Formula	Space group	Functional	Result
BaSrZnO3 (barium strontium zinc oxide)	Cmcm	DFT-r2SCAN	occupation n_5p per Ba atom 5.9; normalized first moment of the occupied Ba 5p projected density of states about the VBM -11.11 eV; occupation n_3d per Zn atom 9.9; normalized first moment of the occupied Zn 3d projected density of states about the VBM -5.07 eV; occupation n_2p per O atom 5.4; normalized first moment of the occupied O 2p projected density of states about the VBM -1.31 eV
CrCuCsTe2Se	P21/m	r²SCAN+rVV10	occupation n_5p per Cs atom 6.0; DOS-weighted average of E − E_F over occupied Cs 5p states -9.06 eV; occupation n_3d per Cu atom 9.7; DOS-weighted average of E − E_F over occupied Cu 3d states -2.60 eV; occupation n_3d per Cr atom 4.8; DOS-weighted average of E − E_F over occupied Cr 3d states -2.03 eV